DFT results

DFT-r2SCAN predicts that Cd1 Cu2 O3 (Pmmn) has a density of 6.72 g/cm^3, a decomposition energy (negative if stable) of 34 meV/atom and an energy of cohesion of 3.79 eV/atom.
DFT (LDA) gives BiHgS2Cl (P21/m) a density of 6.80 g/cm^3.